DFT results

We ran PBE on tetragonal Br$_6$CdCs$_2$Pb (P4/mmm, No. 123) and found that its harmonic mean of the directional hole effective masses is 0.363 m₀.
When Nb2WVO8 (Cmm2) is calculated with revPBE (remark: not the ground state; doubtful: it includes the strain energy of another functional's geometry), the formation energy from the elements is -2.26 eV/atom.
When the (100) surface of NiAl5 (Cmmm) (5.9 Å film) is calculated with SevenNet-0 (machine-learned potential), the surface formation energy is 0.57 J/m2.
When the point defect Ti$_{Zr}$ in tetragonal zirconium(IV) oxide (P4$_2$/nmc, No. 137) (on 1 of 8 sublattice sites) is calculated with PBE, the substitution energy is 1.43 eV.
We ran PBE on the (100) monoclinic CN$_2$Ti$_3$ surface (P2$_1$/m, No. 11) (thickness t = 15.7 Å) and found that its nearest-neighbor distance averaged over all atoms is 2.055 angstrom, its slab thickness between the outermost nuclei is 14.47 angstrom and its shortest interatomic distance is 1.922 angstrom.
When a neutral Se-on-S antisite in Hf2SSe2Te (Pm) (24-atom cell, from the pure elements) is calculated with r2SCAN+D3(BJ), the E$_{form}$ is 0.48 eV.
We ran LDA (VWN) on orthorhombic Ge$_2$PdPt (Pmn2$_1$, No. 31) and found that its DOS within ~0.4 eV of E$_F$ is 0.280 states/eV per atom.
We ran LDA on a neutral F interstitial in 3C-SiC (F-43m) (54-atom cell) and found that its maximum host-atom displacement Δr$_{max}$ is 0.090 angstrom.
When MgScB4 (Immm) is calculated with PBE, the Sc–neighbour distance averaged over the 12 closest atoms is 2.515 angstrom.
We ran PET-OMat-S (machine-learned potential) on the (110) tetragonal ordered YSc$_{0.5}$In$_{0.5}$N$_2$ surface (P4mm, No. 99) (thickness t = 4.7 Å) and found that its surface formation energy is 0.82 J/m2.
We ran rev-vdW-DF2 on a sheet of BAs (P63/mmc) (4 layers) and found that its nearest-neighbor distance averaged over all atoms is 1.958 angstrom and its avg. interlayer spacing is 3.736 angstrom.
When the (100) tetragonal O$_4$TiV surface (I$\bar{4}$m2, No. 119) (thickness t = 7.5 Å) is calculated with PBE, the DOS within ~0.2 eV of E$_F$ is 0.350 states/eV per atom, the spin polarization P close to the Fermi level is 73.02 % and the highest spin magnetic moment among all atomic sites is 1.051 μB.
When the point defect V$_{Ga}^{0}$ in triclinic ordered Ga$_{0.2}$Al$_{0.8}$ (P$\bar{1}$, No. 2) (35-atom supercell) is calculated with PBEsol, the DOS within ~0.4 eV of E$_F$ is 0.400 states/eV per atom.
We ran TPSS on Si substituting for Ga (next to 3 As and 1 Sb) in Ga2AsSb (R3m) (25% Si) (remark: doubtful) and found that its DOS within ~0.4 eV of E$_F$ is 0.156 states/eV per atom.
When the point defect V$_{Si}^{0}$ (site 4 of 4) in monoclinic GeN$_4$Si$_2$ (Pm, No. 6) (relative to the pure elements, supercell of 28 atoms) is calculated with PBEsol, the E$_{form}$ is 11.76 eV.
We ran PBEsol on the (10-10) surface of TaNb2C3 (P-3m1) (10.9 Å film) and found that its work function φ is 4.11 eV.
When a neutral Ta vacancy (site 2 of 5) in Ta5NbC3 (P1) (36-atom cell) is calculated with rev-vdW-DF2, the DOS within ~0.4 eV of E$_F$ is 0.427 states/eV per atom.
We ran MACE-MPA-0 (machine-learned potential) on orthorhombic O$_8$TiVW$_2$ (Cmmm, No. 65) (remark: doubtful: it relaxed to a cell whose proportions differ from the given one's by over 8%) and found that its VRH shear modulus G is 68.67 GPa, its VRH Young's modulus is 182.4 GPa, its ν$_{VRH}$ is 0.329, its longitudinal sound velocity v$_l$ (polycrystalline) is 6.140 km s⁻¹, its isotropic aggregate V$_S$ is 3.103 km s⁻¹ and its Debye temperature (elastic) is 458.4 K.
We ran r²SCAN on monoclinic Ni$_3$PdSi$_4$ (P2$_1$/m, No. 11) (remark: doubtful: it includes the strain energy of another functional's geometry) and found that its formation energy from the elements is -0.46 eV/atom.
When a sheet of rhombohedral ZnIn2S4 (R3m) (2 layers) is calculated with LDA, the cleavage energy E$_{cl}$ is 0.71 J/m2.
We ran r²SCAN on the (100) orthorhombic ordered Hf$_{0.5}$Zr$_{0.5}$O$_2$ surface (Cmmm, No. 65) (thickness t = 6.8 Å) and found that its electron affinity χ is 3.12 eV.
When the point defect As$_{Ge}$ (site 4 of 4) in monoclinic CGe$_2$Si$_3$ (Cm, No. 8) (8.33% As-doped) is calculated with r²SCAN, the unit-cell parameter a is 13.58 angstrom, the b lattice parameter is 3.642 angstrom, the cell length c is 8.564 angstrom, the ⟨d⟩ from the doped site to its 4 NNs is 2.390 angstrom and the change in average atomic volume is 0.173 %.
When the (010) γ-YPS surface (thickness t = 16.2 Å) is calculated with PBEsol, the IP is 6.54 eV.
We ran revPBE on Al substituting for C in SiC2N4 (Pn-3m) (1 in 8) (remark: doubtful: it includes the strain energy of another functional's geometry) and found that its substitution energy is 2.60 eV.
We ran r²SCAN on the (10$\bar{1}$1) trigonal Cu$_2$HfP$_2$ surface (P$\bar{3}$m1, No. 164) (thickness t = 8.6 Å) and found that its theoretical E$_{gap}$ is 0.00 eV.
When the (010) orthorhombic InSn surface (Cmme, No. 67) (thickness t = 9.3 Å) is calculated with PBE, the work function φ is 3.92 eV.
When the (110) orthorhombic disilicon dinitride oxide surface (Cmc2$_1$, No. 36) (thickness t = 4.7 Å) is calculated with PBEsol, the IP is 6.82 eV.
We ran PBEsol on Ni2GaAs (Pmn21) and found that its formation energy from the elements is -0.38 eV/atom.
When the point defect Se$_{N}$ (site 1 of 4) in monoclinic AlAsIn$_2$N$_2$ (Pm, No. 6) (25% Se-doped) is calculated with PBEsol, the DOS within ~0.4 eV of E$_F$ is 0.196 states/eV per atom.
We ran PBE on tetragonal Fe$_7$N$_2$Ni (P4/mmm, No. 123) and found that its atomic volume is 10.8 Å^3/atom.
We ran HSE06@PBE on monoclinic ordered Hf$_{0.5}$Zr$_{0.5}$Se$_2$ (P2/c, No. 13) and found that its theoretical smallest direct gap is 1.403 eV.
We ran SevenNet-l3i5 (machine-learned potential) on the point defect Bi$_{Nb}$ (next to 2 C and 4 N) in orthorhombic CN$_2$Nb$_2$W (Amm2, No. 38) (on 1 of 10 sublattice sites) and found that its substitution energy is 5.66 eV.